Computed values

With LDA, we obtain for Ca₂SSe₂Sn [Imm2] ((001)-plane biaxial strain: +2.25%, cell clamped out of plane) a calculated band gap of 1.4 eV. Calculations on Al8P4As3Sb [P3m1] (-2.25% uniaxial strain along [11-20], other dimensions held) with r2SCAN yield a lowest optical phonon at the zone centre (negative if imaginary) of 35.80 cm⁻¹.